P21/c ZrO2 with N and H substituting for 1.56% and 1.56% of the anions respectively, stress-free, Zr32O62NH cell
functional: GGA-PBEsol
remark: not checked against measurements
calculated VBM–CBM gap (counting any defect levels): 3.46 eV

α-quartz SiO2 (P3221, #154), Ge_Si–Li_i complex, charge +1, atom: O with 1 Si at 1.64 Å, 1 Ge at 1.77 Å and 1 Li at 1.93 Å, 1.8 Å from the defect
functional: PBEsol ΔSCF on r2SCAN geometries
remark: such values missed their lab check
O 1s BE shift vs. pristine crystal: 1.22 eV

silicon (100)-(2×1) surface, dimer dangling bonds each saturated by one H, reaction Si-H* + CoCp2 → Si-C5H5* + CoH(C5H5) (ligand's swap with surface hydrogen), 1.18 nm² cell
functional: HSE06-D3(BJ)//r2SCAN+rVV10
remark: not checked against measurements; a spin crossing wasn't calculated
maximum uphill energy along the full pathway through desorption, from any state to any later one: 1.79 eV

aqueous oxidation of the Si-P bond of SiH2(OH)-PH2 (a cluster model of phosphorus-doped silicon) by peracetic acid with HF, 3 further explicit waters, etchant at 1 mol/L, its parts already together, multistep oxidation
functional: r2SCAN-D4/SMD//B3LYP-D4
remark: this method missed its lab check
ΔG of the reactant complex vs. separated reactants (25 °C): 15.3 kJ mol⁻¹
Gibbs free energy of the intermediate (adduct) relative to the separated reactants at 25 °C: 49.3 kJ mol⁻¹
free energy of the second TS referenced to infinitely separated reactants (P–O forms, Si–P breaks, O–O breaks, 2 H transfers) at 25 °C: 52.7 kJ mol⁻¹
ΔG(separated reactants → product complex) at 25 °C: -413.1 kJ mol⁻¹

Ir(CO)2 adsorbed on an IrSi(011) slab (axes b < a < c), Si-terminated and precovered with 15.3 Si per nm², 1.57 nm² cell
functional: optB88-vdW//rev-vdW-DF2
remark: the same calculation in rev-vdW-DF2 missed its lab check on clean surfaces; the surface itself rearranges; the layer rearranges into a lower form than its reference; an adsorbed state may be short-lived; the layer is metastable
formation energy relative to Ir(s), CH4(g), H2O(g) and H2(g): 1.50 eV
ΔE_ads relative to the clean surface (positive = weaker adsorption): -0.54 eV

amorphous In-Ga-Zn oxide (In:Ga:Zn = 3:2:1), O atom (of those within 4 Å) whose 1s level changes most at an O vacancy holding one H (charge -1; with two electrons trapped on metals)
functional: r²SCAN
remark: such values missed their lab check; a learned potential made the glass; most sites may ionize in a larger cell; some sites include a lasting rearrangement of the glass; most sites are probably less stable than at charge +1
size of the quadrupole coupling C_Q of ¹⁷O, mean over the 4 sites where it's bonded to 3 In: 5.01 MHz
¹⁷O NMR quadrupolar coupling magnitude abs(C_Q), averaged over the 3 sites with 3 O–In and 1 O–Zn bonds each: 2.86 MHz
average absolute quadrupolar coupling constant C_Q of O-17, 5 sites bonded to 1 In, 1 Ga and 1 Zn: 4.72 MHz

hydroxylated (0001) surface of hexagonal La2O3 with 10.0 OH groups per nm², C atom (bonded to 2 O and C, and to O of the surface) of intact adsorbed acetic acid, coverage 0.83 per nm²
functional: PBEsol ΔSCF on r2SCAN+rVV10 geometries
remark: its lab check passed, but had no case like this; one of several forms of this termination; the surface is metastable, as it has a lower form; at best metastable, as a reacted form is lower; a bond of the surface opens; a little less sure, as it converged slowly
E_B(C 1s) (adsorbate-free surface E_vac = 0, calibrated to one experimental line): 292.48 eV

reaction CF* → C* + F* on Ru(0001) precovered with 3.9 CN per nm², 1.02 nm² cell
functional: RPBE//rev-vdW-DF2
remark: not checked against measurements
Δ_rE for separately adsorbed species: 0.34 eV

rutile SnO2 (P42/mnm), Sb on Sn's site next to Zn on Sn's site, charge +1, spin 1, about C1 symmetry, nucleus: O with 2 Sn at 2.14 to 2.16 Å and 1 Zn at 2.29 Å, with the most spin
functional: DD-PBE0 on HSE06 geometries
Fermi contact hyperfine coupling a_iso of ¹⁷O: -25.0 MHz
¹⁷O anisotropic HFCC A_aniso (A∥ = A_iso + 2A_aniso): -67.1 MHz
¹⁷O C_Q: -14.2 MHz
N↑ − N↓ in the atom's Voronoi cell: 0.926 electrons

bixbyite In2O3, point defect Hg_In, on the In site with 6 O neighbours at a mean 2.19 Å, net spin 1 μB at charge 0 and 0 μB at charge -1
functional: HISS + one-dimensional multiphonon theory with HSE06 coupling
remark: other routes probably dominate; such values missed their lab check badly, and real capture can be far faster
σ_n (direct multiphonon, 300 K, q = 0): 6.7e-21 cm²

amorphous Si3N4 with 4.3 NH2 and 4.3 NH per nm², etch step (*N)2SiF2 + HF(g) + H2O(g) → (*N)SiF3 + *NH + H2O(g) (HF breaking the Si-N back bond, with H2O as the proton's relay; once the site has reacted with 1 HF), at the Si that starts bonded to F at 1.59, F at 1.60, N at 1.71 and N at 1.73 Å, whose 1.71 Å bond breaks, 1.16 nm² cell
functional: HSE06-D3(BJ)//r2SCAN+rVV10
remark: not checked against measurements; a proton is already shared or passed in the adsorbed state; one patch of a glass that a learned potential made; one site of one small amorphous model; the surface is metastable, as it has a lower form
combined adsorption energy E_ads of both molecules in the pre-reaction complex (negative if favourable): -1.30 eV

B4 ZnO, point defect As_O, net spin 1 μB at charge 0 and 0 μB at charge -1
functional: r²SCAN
offset ΔQ of the potential energy curve minima for charge states 0 and -1: 2.43 amu^½ Å
largest single-atom relaxation between charge states 0 and -1: 0.12 angstrom

a (111) superlattice of perovskite CaTiO3 and CaZrO3, 3 and 1 cation planes in turn, stress-free
functional: GGA-PBEsol
remark: not checked against measurements
formation energy relative to 0.75 perovskite CaTiO3 + 0.25 perovskite CaZrO3: 50.8 meV per formula unit

Ir(CH3)3F3 + Al(CH3)3 → Ir(CH3)4F2 + Al(CH3)2F (gas-phase ligand exchange)
functional: ωB97X-D3(BJ)
r(Ir–C) for the bond formed in the first product: 2.14 angstrom
first-product Mayer bond order for the newly created Ir–C bond: 0.86
Hirshfeld charge of Ir in the first product: 0.49 e
r_Al–F (new bond in product 2): 1.67 angstrom
MBO of the newly formed Al–F bond in product 2: 1.06
Al Hirshfeld charge (product 2): 0.65 e

bare InAs(110), band of the rock of CH3 bonded to N (the higher in wavenumber of 2 such; one mode per cell) at the reacting site after the step SiMe3(NMe2) → SiMe3* + NMe2*, 1.6 nm² cell
functional: GGA-PBEsol
remark: not checked against measurements; the product may have lower forms
I_IR per cell (E ⊥ surface): 0.0 km/mol

MoO2Cl on Si-terminated Mo3Si(110) with 17.7 preadsorbed Si atoms per nm², 1.35 nm² cell
functional: r2SCAN+rVV10//rev-vdW-DF2
remark: the same calculation in rev-vdW-DF2 missed its lab check on clean surfaces; the search may have missed a lower arrangement of the layer
E_ad (negative = bound): -4.09 eV

Si replacing Ta at the (10-11) twin boundary in TaN with the WC structure, one solute atom per 0.90 nm²
functional: RPBE
remark: not checked against measurements
Rice-Wang strengthening energy per solute atom (positive = strengthening, negative = embrittling), solute in its most stable site on either fracture surface: -2.52 eV

4H-SiC (P63mc), Cl on C's site next to vanadium (V, which isn't a vacancy) on Si's site, 4H polytype, charge +2, spin 1, on the quasi-cubic site of C and the quasi-cubic site of Si, about C3v symmetry, nucleus: Si with 4 C at 1.89 to 1.96 Å, 4.37 Å from the atom with the most spin
functional: HSE
remark: the isotropic part lacks core polarization
weakest principal silicon-29 hyperfine coupling: 2.08 MHz
middle principal silicon-29 HFC value by magnitude: 2.08 MHz
²⁹Si A-tensor eigenvalue of greatest magnitude: 2.86 MHz

amorphous indium gallium oxide with an atomic In:Ga ratio of 3:1, O atom (bonded to 2 In and 1 Ga; 2.74 Å from the defect) at an O vacancy (charge +2; the missing O was bonded to 2 In and 1 Ga; nearest metals In at 2.3 Å, Ga at 2.3 Å, In at 2.4 Å, Ga at 3.2 Å and In at 3.4 Å)
functional: r²SCAN
remark: not checked against measurements; a learned potential made the glass; includes a lasting rearrangement of the glass; without the cell's charged background, about 0.2 eV higher per unit of positive charge; with the core hole its sign may differ
initial-state contribution to the O 1s binding energy shift from the average over O atoms in the defect-free film: -0.07 eV
initial-state O 1s core-level binding energy shift relative to the same atom in the defect-free structure: 0.11 eV

hexagonal GaN, Sn_Ga–H_i complex, charge +1, spin 1/2, about Cs symmetry, nucleus: N with 1 H at 1.03 Å and 3 Ga at 1.97 Å, 2.54 Å from the atom with the most spin
functional: PBEsol on HSE06 geometries
remark: this charge is never the stable one
¹⁴N isotropic hyperfine coupling constant: 98.6 MHz
¹⁴N anisotropic hyperfine constant b (A∥ = a + 2b): 1.83 MHz
¹⁴N NQCC: 1.38 MHz
N↑ − N↓ in the atom's Voronoi cell: 0.094 electrons

Si-doped cubic BN (F-43m) with 6.25% of the B sites substituted (5.3×10²¹ cm⁻³), periodic array of neutral dopants, at the undoped r2SCAN lattice, no spin-orbit coupling
functional: r²SCAN
remark: not checked against measurements
Fermi energy referenced to the CBM (RBA, dopant-free host, same electron density): 1.126 eV
DOS at the Fermi level in the rigid-band approximation (undoped host, same electron density): 8e+21 per eV per cm³

pristine palladium (111) substrate, surface Pd atom (bonded to H and 9 Pd, and to Si of the adsorbate; 0.1 Å above the adsorbate-free surface's top heavy atom) beside reacted SiHCl3 (split into Cl3Si (on Pd) and H (on Pd)), coverage 0.95 per nm²
functional: r2SCAN ΔSCF on r2SCAN+rVV10 geometries
remark: its lab check passed, but had no case like this; other products may be lower
Pd 3d5/2 BE (vs. E_F, one-point calibration to experiment): 335.51 eV
palladium 3d5/2 core-electron binding energy shift (ΔCEBE) from the same level in the substrate: 0.42 eV
initial-state Pd 3d5/2 chemical shift referenced to the substrate signal: -0.10 eV
final-state relaxation term in BE(Pd 3d5/2) − BE(substrate Pd 3d5/2): 0.52 eV

amorphous gallium zinc oxide with an atomic Ga:Zn ratio of 2:1, metal with a share of the trapped electrons at an O vacancy holding one H (charge -1; with two electrons trapped on metals)
functional: HSE06 ΔSCF on r2SCAN geometries
remark: not checked against measurements; a learned potential made the glass; without the cell's charged background, about 0.2 eV higher per unit of positive charge; some sites may ionize in a larger cell; some sites include a lasting rearrangement of the glass
avg. ΔBE(Zn 2p) (11 Zn sites, vs. mean Zn BE of the defect-free film): -0.16 eV
Zn 2p binding energy minus its mean value in the defect-free film (minimum over 11 Zn sites): -0.77 eV
Zn 2p core-level binding energy shift relative to the Zn average in the defect-free film (maximum over 11 sites where the atom is Zn): 0.28 eV

the reaction Ni(tmeda)* → Ni* + tmeda* on Al-terminated NiAl(100), tmeda: tetramethylethylenediamine
functional: rev-vdW-DF2
remark: this method missed its lab check
E_TS − E_IS, with the adsorbed reactant as initial state: 0.81 eV

gas-phase reaction Bi(SiH3)3 → Bi(SiH3)2 + SiH3
functional: a collision-limit estimate on r2SCAN-D4//PBE0-D3(BJ)
remark: not checked against measurements
log₁₀ of the upper-bound high-pressure-limit rate coefficient in s⁻¹ at 300 °C: -0.1
log₁₀ of the upper-bound high-pressure-limit rate coefficient in s⁻¹ at 400 °C: 2.7

a-InGaZnO (In:Ga:Zn = 1:1:2), Zn atom (bonded to 4 O; 3.46 Å from the defect) at an O vacancy holding one H (charge +1; as H on metal; the missing O was bonded to 2 Ga and 1 Zn; nearest metals Ga at 1.7 Å, Zn at 2.1 Å, Ga at 2.4 Å, Zn at 3.5 Å and Zn at 3.6 Å)
functional: HSE06 on r2SCAN geometries
remark: such values missed their lab check; a learned potential made the glass
⁶⁷Zn NQCC (C_Q): -12.1 MHz

fluorinated α-Al2O3(1-102), with 8.2 terminal F and 8.2 bridging F per nm², Cl atom (bonded to Al of the surface) of reacted HfCl4 (split into Cl3Hf (on F) and Cl (on Al)), coverage 0.82 per nm²
functional: HSE06 ΔSCF on r2SCAN+rVV10 geometries
remark: not checked against measurements; the surface is metastable, as it has a lower form; other products may be lower
Cl 2p3/2 binding energy minus that of Cl bonded to Hf in gaseous HfCl4: 1.73 eV

scission of the Si-N bond of Si(NH2)2(OH)-NH2 (a Si3N4 model cluster) by H2F3⁻ in aqueous solution, 3 further explicit waters, etchant at 1 mol/L, associative path
functional: ωB97M-V/C-PCM//B3LYP-D4
remark: this method missed its lab check; the change with temperature is unreliable; ωB97M-V's Si-N barriers are far below those from measured etch rates
lg(k/s⁻¹) per bond from Eyring theory at 80 °C and c(etchant) = 1 mol/L: 7.0

reaction CH* → C* + H* on Al/Cu-terminated θ-CuAl2(101)
functional: rev-vdW-DF2
breaking C-H bond distance at the TS: 1.75 angstrom
imaginary frequency of the transition state (magnitude, rigid slab): 971 cm^-1
q_Bader(ads) at the TS: -2.69 e
ZPE correction to E_a,fwd: -0.16 eV

decomposition of Nb(CH3)3Cl2* to Nb(CH2)(CH3)2Cl2* + H* over silicon-terminated NbSi2(10-12) with preadsorbed iodine (5.2 atoms/nm²), 1.53 nm² cell
functional: RPBE//rev-vdW-DF2
remark: the reactant is unbound in this method, so this means little
E_TS − E_IS, with the adsorbed reactant as initial state: 1.92 eV

the aqueous cleavage of the Ge-Si bond of Ge(SiH3)(OH)2-SiH3 (a cluster model of SiGe) by OH⁻, 6 further explicit waters, etchant at 1 mol/L, associative path
functional: ωB97M-V/C-PCM//B3LYP-D4
remark: this method missed its lab check
ΔG of the reactant complex vs. separated reactants (25 °C): 0.4 kJ mol⁻¹
G_rel of the 1st TS (Ge–O formation with 2-fold H transfer, 25 °C, separated reactants as reference): 25.4 kJ mol⁻¹
G(first intermediate, adduct) − G(separated reactants) at 25 °C: 16.9 kJ mol⁻¹
ΔG‡(TS2) with respect to the separated reactants for Ge–Si bond scission at 25 °C: 63.3 kJ mol⁻¹
Gibbs free energy of the second intermediate (bond cleaved, new group on the central atom) relative to the separated reactants at 25 °C: 54.1 kJ mol⁻¹
Gibbs free energy of TS3 (H transfer) relative to the separated reactants at 25 °C: 64.6 kJ mol⁻¹

beta-Ga2O3 (C2/m, #12), point defect Mn_Ga, charge -1, spin 5/2, on the Ga site with 6 O at a mean 2.00 Å, about Cs symmetry, nucleus: Ga with 4 O at 1.84 Å, 3.49 Å from the atom with the most spin, mean of 2 alike
functional: PBEsol on HSE06 geometries
remark: the isotropic part lacks core polarization
⁶⁹Ga isotropic hyperfine coupling: 6.00 MHz
axial hyperfine coupling constant b of ⁶⁹Ga (with A∥ = a + 2b): 0.36 MHz